Computed values

DFT (PBEsol) predicts that Ag solute at the Σ7(21-30)[0001] STGB in hcp Ru (0.61 nm² per solute atom) (remark: the same calculation in r2SCAN missed its lab check) has an E_seg,min (from a bulk Ru substitutional site, negative if bound) of -1.45 eV.